Compound	System	Functional	Remark	Bader charge on Ta in the ground state [e]	Bader atomic charge q(Ta) in the core-hole final state, hole charge counted [e]
structurally distorted (100)-oriented cubic TaN with a bare surface	surface Ta atom (bonded to H and 5 N; 0.6 Å below the adsorbate-free surface's top heavy atom; one of 2 alike) beside intact adsorbed SiH4, adsorbed at an areal density of 0.65/nm²	r2SCAN on r2SCAN+rVV10 geometries	the thin slab distorts; the surface is metastable, as it has a lower form; at best metastable, as a reacted form is lower	1.81	1.30